DFT results

Crystal & Space group & System & Theory & Remark & Substitutional energy [eV] \\
\hline
Nb$_{14}$VSn & P4/mmm & Zr substituting for Nb (site 3 of 5), on 1 of 28 sublattice sites & optB88-vdW & doubtful: it includes the strain energy of another functional's geometry & 0.1 \\
HfGeS & P4/nmm & Ga substituting for Ge, 1 in 8 & PBEsol & - & -0.2 \\
montebrasite (LiHAlPO5) & - & Si(Al) defect (site 1 of 2), 1 in 4 & HSE06 & - & 6.0 \\
CdSnPAs & P1 & S substituting for P, on 1 of 10 sublattice sites & r²SCAN+SOC & doubtful: it includes the strain energy of another functional's geometry & 0.0 \\
TaRh$_{2}$Zn & I4/mmm & Hg substituting for Zn, on 1 of 8 sublattice sites & PBEsol & - & 1.1 \\
ordered CaZn$_{2}$Ga$_{1.5}$Al$_{0.5}$ & C222 & Ge substituting for Ga (5-fold site), on 1 of 9 sublattice sites & r²SCAN & - & -0.2 \\
Rb$_{2}$LiAsO$_{4}$ & Cmc2$_{1}$ & N substituting for O (site 3 of 3), on 1 of 24 sublattice sites & HSE06 & - & 5.0 \\
FeRhCoGa & F$\bar{4}$3m & Sn substituting for Ga, on 1 of 8 sublattice sites & r²SCAN & - & 0.9 \\
HfNb3CN2 & C2 & V substituting for Nb (site 3 of 3), 1 in 15 & PET-OMat-S (machine-learned potential) & - & 0.4 \\
Ti$_{4}$GaN$_{2}$ & Cmcm & Cd substituting for Ga, on 1 of 6 sublattice sites & optB88-vdW & doubtful: it includes the strain energy of another functional's geometry & 1.8 \\
Ir4Si5 & P21/m & Sn substituting for Ir (next to 3 Ir and 7 Si), 1 in 16 & r²SCAN+SOC & doubtful: it includes the strain energy of another functional's geometry & 4.6 \\
In$_{2}$SnBi$_{2}$ & C2/m & Tl substituting for In (2-fold site), on 1 of 12 sublattice sites & LDA & - & 0.0 \\
cubic monocalcium silicate perovskite & Pm$\bar{3}$m & Ta substituting for Ca, on 1 of 8 sublattice sites & r²SCAN & doubtful: the cell's symmetry or starting geometry may have kept it from a lower structure & 9.8 \\
IrRh$_{4}$ & R$\bar{3}$m & Ag substituting for Rh (next to 3 Ir and 9 Rh), on 1 of 28 sublattice sites & r²SCAN+rVV10 & doubtful: it includes the strain energy of another functional's geometry & 1.2 \\
MoPt$_{9}$In$_{2}$ & P4/mmm & Cu substituting for Pt (site 3 of 4), on 1 of 18 sublattice sites & r²SCAN+SOC & - & 0.2 \\
Ba2ScAgO4 & P4/mmm & Ca substituting for Sc, 1 in 4 & r²SCAN-L & doubtful: it includes the strain energy of another functional's geometry & 4.4 \\